{"compound": "a-InGaZnO4 (cooling rate 3 K/ps)", "system": "Ga atom (bonded to 4 O; 2.94 Å from the defect) at interstitial H (charge +1; as a hydroxyl; nearest metals Zn at 2.4 Å, In at 2.6 Å, In at 2.7 Å, In at 2.8 Å and In at 2.8 Å)", "method": "r²SCAN", "remark": "such values missed their lab check; a learned potential made the glass", "C_Q(⁷¹Ga) [MHz]": -9.8, "EFG tensor asymmetry": 0.80}
{"compound": "amorphous SiO2 with 4.1 OH per nm²", "system": "band of the Si-O stretch of OH bonded to Si (mixed with the bend of OH bonded to Si; the higher in wavenumber of 2 such; one mode per cell) at the reacting site after the step O-H* + SiMe3Cl → O-SiMe3* + HCl, 1.5 nm² cell", "method": "PBEsol", "remark": "one small patch, and a learned potential made the glass; the product may have lower forms", "mean length of the bonds involved in the stretch [angstrom]": 1.603}